DFT results

At the DFT (r2SCAN) level, Na6TeO6 in P2_1/c shows a magnetic moment of 0.00 μB per atom. At the PBE0 level, Cd2TeO5 in C2/c shows a magnetic moment of 0.00 μB per atom. At the PBE0 level, RhBO3 in R-3c shows a magnetic moment of 0.00 μB per atom. At the DFT (r2SCAN) level, SrBi3 in Pm-3m shows a magnetic moment of 0.00 μB per atom. According to r2SCAN+rVV10, In3AsP2 in Cc has a magnetic moment of 0.00 μB per atom. At the DFT (r2SCAN) level, DyAgTl2 in I4/mmm (remark: 4f moments left out) shows a magnetic moment of 0.00 μB per atom. According to DFT (r2SCAN), Zr3Se4 in Cmmm has a magnetic moment of 0.00 μB per atom. At the DFT (r2SCAN) level, Sc2AsSe in Imma shows a magnetic moment of 0.00 μB per atom. According to vdW-DF-cx, hexagonal close-packed Zn has a magnetic moment of 0.00 μB per atom. At the DFT (r2SCAN) level, CrPd4 in I4/m shows a magnetic moment of 0.00 μB per atom. At the r2SCAN+rVV10 level, ZnMnGa4S8 in P-4 shows a magnetic moment of 0.00 μB per atom. According to DFT (r2SCAN), Bi12TiO20 in I23 has a magnetic moment of 0.00 μB per atom. According to DFT (r2SCAN), Ga5As3Te3 in Cm has a magnetic moment of 0.00 μB per atom. At the rev-vdW-DF2 level, BaCu in P6_3/mmc shows a magnetic moment of 0.00 μB per atom. At the DFT (r2SCAN) level, BaAgIn6 in P4/mmm shows a magnetic moment of 0.00 μB per atom. At the DFT (r2SCAN) level, CuCd2GaS4 in Cm shows a magnetic moment of 0.00 μB per atom.